## N on As's site with added H near the interface of Al2O3 on As-terminated In0.5Ga0.5As(001), 3.8 Å deep in In₀.₅Ga₀.₅As, interface 1, top As-terminated In₀.₅Ga₀.₅As(001)/Al₂O₃ interface
r²SCAN results
remark: one site in one model; not checked against measurements
binding energy (positive if bound) relative to interstitial H 9.1 Å into the In0.5Ga0.5As (Fermi level at the VBM of In0.5Ga0.5As): 1.47 eV
binding energy (positive if bound) relative to interstitial H 9.1 Å into the In0.5Ga0.5As (Fermi level at mid-gap of In0.5Ga0.5As): 1.47 eV
binding energy (positive if bound) relative to interstitial H 9.1 Å into the In0.5Ga0.5As (Fermi level at the CBM of In0.5Ga0.5As): 1.47 eV